Computed values

1. hydroxylated α-cristobalite SiO₂(101) (single silanols, 4.9 OH/nm²), loss peak (mostly the O-H stretch of weakly hydrogen-bonded OH bonded to Si) in the infrared difference spectrum (after less before, reacting groups only, field normal to the surface, 20 cm-1 line width) of the step O-H* + SiMe2(NMe2)2 → O-SiMe2(NMe2)* + HNMe2, 1.6 nm² surface cell: r2SCAN+rVV10 (remark: such values missed their lab check in r2SCAN+rVV10; the product may have lower forms) harmonic wavenumber 3696 cm-1
2. H/Ge(001)-(2×1), band of the rock of GeH2 bonded to two Ge (one mode per cell) at the reacting site before the step H* + H* → H2(g) (with both atoms from the first of two neighbouring top atoms that aren't dimerised (GeH-H and GeH-H); each site atom also has an outer H), 2.6 nm² surface cell: rev-vdW-DF2 harmonic wavenumber 309 cm-1